Y3Cu2Zn4, (001) film, about 8 Å thick (on the ordered crystal's own axes), with La for the outermost Y by HSE12s → electronic DOS in a window of about ±0.2 eV centered on the Fermi energy 0.853 states/eV per atom
Ga4GeSb2Te (No. 121) by HSE06 → calculated lowest direct bandgap 0.774 eV
Mg3IrCu2 (No. 164), neutral magnesium vacancy (next to 7 Cu, 1 Ir and 6 Mg), supercell size: 48 atoms, reference: pure elements by rev-vdW-DF2 (remark: doubtful: it includes the strain energy of another functional's geometry) → defect formation energy 1.3 eV
Mg2Ga9Al (P4/mmm), Si substituting for Ga (site 1 of 4), 1 in 18 by LDA (remark: doubtful: it includes the strain energy of another functional's geometry) → substitutional energy 0.6 eV
AuInTe2 (No. 121), (0 0 1) facet, 20.7 Å thick by HSE06 (remark: doubtful: the cell may not be fully relaxed) → film thickness measured between the outermost atomic centers 18.17 Å
Rb4KH5 (R-3m) by r²SCAN → E_form -0.3 eV atom⁻¹
SrCuTaS4 (No. 11), (1 0 0) facet, 11.1 Å thick by HSE06 → surface energy per unit area 1.1 J/m^2
Cu2ZnSiS3Te (No. 8), (0 1 0) facet, 11.3 Å thick by PBEsol → CBM depth below vacuum 4.0 eV